Calculated properties

- TaAs in I41md: PET-MAD-S 1.6 (machine-learned potential) energy of formation -0.63 eV/atom